Computed values

| Formula | Symmetry | Case | Method | Remark | Result |
|---|---|---|---|---|---|
| rock-salt CdTe | Fm-3m | +1.5% biaxial strain in the (110) plane, other dimensions held | r²SCAN | - | density of states within about 0.2 eV of the Fermi energy 0.429 states/eV per atom; Fermi velocity averaged over the Fermi surface 4.887 10⁵ m/s; strain energy 3.903 meV/atom; average in-plane stress (σxx + σyy)/2 (tensile > 0) 1.696 GPa |
| V7Ag | I4/mmm | - | HSE | doubtful: the average over energy may be far from the value at the Fermi level itself, and can even change the other way | density of states within about 0.2 eV of the Fermi energy 0.705 states/eV per atom |
| PtAgF6 | R-3 | at 8 GPa | MVS | - | density of states within about 0.2 eV of the Fermi energy 1.002 states/eV per atom |
| trigonal MoNb2Se4Te2 | P3m1, #156 | uniaxial [1-100] strain of -1.5% | DFT-LDA | - | density of states within about 0.2 eV of the Fermi energy 0.797 states/eV per atom |
| monoclinic NaO3Ru | P21/m, #11 | - | TASK | - | density of states within about 0.2 eV of the Fermi energy 0.344 states/eV per atom; spin polarisation of the electronic states near the Fermi level 99.98 %; highest spin magnetic moment among all atomic sites 0.625 μ_B |
| Rh4CuAl3 | R-3m | +0.5% uniaxial strain along [1-100] | SG4 | - | density of states within about 0.2 eV of the Fermi energy 0.374 states/eV per atom |
| rhombohedral As4Te3 | R-3m, #166 | +0.8% (0001) biaxial strain | HSE | - | density of states within about 0.2 eV of the Fermi energy 0.067 states/eV per atom |
| orthorhombic AlMg2Zn | Amm2, #38 | - | DFT-LDA | - | density of states within about 0.2 eV of the Fermi energy 0.369 states/eV per atom; Fermi velocity averaged over the Fermi surface 9.311 10⁵ m/s; energy difference ΔE with respect to the P63/mmc phase -55.44 meV/atom |